ordered W0.2Mo0.8Ge2 (001) in Fmmm, 11.7 Å film; r2SCAN; density of states within about 0.2 eV of the Fermi level 0.607 states/eV per atom
ScSb (11-20) in P63/mmc, 8.2 Å film; PBEsol (remark: doubtful); density of states within about 0.2 eV of the Fermi level 0.195 states/eV per atom
Hf4CoBi2 in I4/mcm, (100) surface, 10.9 Å film; r2SCAN+rVV10; density of states within about 0.2 eV of the Fermi level 0.934 states/eV per atom
LaAu2In in P63/mmc; r2SCAN+D4+SOC; density of states within about 0.2 eV of the Fermi level 0.553 states/eV per atom
CaRh2Si2 (100) in I4/mmm, 6.1 Å film; HSE06 (remark: doubtful); density of states within about 0.2 eV of the Fermi level 0.421 states/eV per atom
TiMoN (110) in I41md, 7.4 Å film; PBEsol; density of states within about 0.2 eV of the Fermi level 0.832 states/eV per atom
Pd3ZnIn2 (101) in P4/mmm, 12.0 Å film; HSE06; density of states within about 0.2 eV of the Fermi level 0.284 states/eV per atom
TiNb (110) in P4/mmm, 9.7 Å film; r2SCAN+SOC; density of states within about 0.2 eV of the Fermi level 1.502 states/eV per atom
AuCu (001) in I41/amd, 12.0 Å film; PBEsol (remark: doubtful); density of states within about 0.2 eV of the Fermi level 0.380 states/eV per atom
V3Mo2 (11-20) in R-3m, 6.3 Å film; r2SCAN; density of states within about 0.2 eV of the Fermi level 1.258 states/eV per atom
Hf3Zn2 in P4/mmm, (110) surface, 4.6 Å film; r2SCAN; density of states within about 0.2 eV of the Fermi level 0.963 states/eV per atom
Au2In2Bi in Cmc21; PBEsol; density of states within about 0.2 eV of the Fermi level 0.351 states/eV per atom; shear modulus (Hill average) 14.42 GPa; Young's modulus (Hill average) 40.44 GPa; Poisson's ratio (Hill average) 0.402; longitudinal speed of sound in a polycrystal 2.710 km/s; transverse speed of sound in a polycrystal 1.097 km/s
Sr2Cu in C2/m, (010) surface, 4.3 Å film; r2SCAN (remark: doubtful); density of states within about 0.2 eV of the Fermi level 0.736 states/eV per atom
Ta2NiSi2 in C2/m; r2SCAN; density of states within about 0.2 eV of the Fermi level 0.164 states/eV per atom
Mg5Rh6Si (010) in Cmmm, 19.3 Å film; PBEsol (remark: doubtful); density of states within about 0.2 eV of the Fermi level 0.533 states/eV per atom
V5Ru2 (100) in C2/m, 4.6 Å film; PBEsol; density of states within about 0.2 eV of the Fermi level 1.513 states/eV per atom
YZrAs in I4/mmm; PBEsol; density of states within about 0.2 eV of the Fermi level 0.812 states/eV per atom; shear modulus (Hill average) 56.37 GPa; Young's modulus (Hill average) 142.5 GPa; elastic constant C11 151.3 GPa; elastic constant C12 98.98 GPa; elastic constant C13 50.11 GPa
Cu6Zn in R-3, (10-11) surface, 4.2 Å film; vdW-DF3-opt2; density of states within about 0.2 eV of the Fermi level 0.329 states/eV per atom
TaMo2CN2 (11-20) in P-6m2, 4.3 Å film; r2SCAN+SOC; density of states within about 0.2 eV of the Fermi level 0.614 states/eV per atom
SrZnGa (11-20) in P63/mmc, 6.8 Å film; r2SCAN+SOC (remark: doubtful); density of states within about 0.2 eV of the Fermi level 0.725 states/eV per atom
ZrNiSi (11-20) in P63mc, 8.0 Å film; HSE06; density of states within about 0.2 eV of the Fermi level 0.330 states/eV per atom
Ni3Cu4 (001) in C2/m, 15.6 Å film; r2SCAN; density of states within about 0.2 eV of the Fermi level 0.718 states/eV per atom; spin polarisation near the Fermi level -51.63 %; largest spin moment on one atom 0.699 μB
Ba2Mg6Sn3 in P-62m, (10-10) surface, 15.1 Å film; HISS; density of states within about 0.2 eV of the Fermi level 0.280 states/eV per atom
BaMgAu2Zn in I-4m2; TM; density of states within about 0.2 eV of the Fermi level 0.426 states/eV per atom